{"formula": "ScLuB2O6", "sg": "R-3, No. 148", "case": "uniaxially strained by +0.5% along [0001]", "xc": "r2SCAN", "computed band gap [eV]": 5.02}